DFT results

trigonal ZrTa2C3 in P-3m1 by SCAN => density of states within about 0.4 eV of the Fermi level 0.265 states/eV per atom
orthorhombic Ag6SnSb in Pmm2, neutral missing silver atom (site 1 of 4), 32-atom cell by AM05 => density of states within about 0.4 eV of the Fermi level 0.284 states/eV per atom
orthorhombic ordered RuCl1.5Br1.5 in Amm2 by rVV10 => density of states within about 0.4 eV of the Fermi level 0.604 states/eV per atom, shear modulus (Hill average) 8.90 GPa, Young's modulus (Hill average) 23.58 GPa
tetragonal CrFeAl2 in P4/mmm by r2SCAN => density of states within about 0.4 eV of the Fermi level 0.468 states/eV per atom, largest spin moment on one atom 3.263 μB
CdSnS3 in R32, Bi substituting for Sn, 1 in 6 by PBEsol (remark: doubtful) => density of states within about 0.4 eV of the Fermi level 0.171 states/eV per atom
orthorhombic TiVO4 in Cmmm by PBE => density of states within about 0.4 eV of the Fermi level 0.433 states/eV per atom, spin polarisation near the Fermi level 92.81 %, largest spin moment on one atom 0.953 μB
tetragonal ordered Hf0.5Ti0.5N in P4/mmm, tungsten replacing titanium, 1 in 8 by r2SCAN => density of states within about 0.4 eV of the Fermi level 0.401 states/eV per atom
rhombohedral SnHfGe2 in R3m, arsenic replacing germanium (next to 3 Hf and 1 Sn), 7.14% As by PBEsol (remark: doubtful: the average over energy may be far from the value at the Fermi level itself, and can even change the other way) => density of states within about 0.4 eV of the Fermi level 0.295 states/eV per atom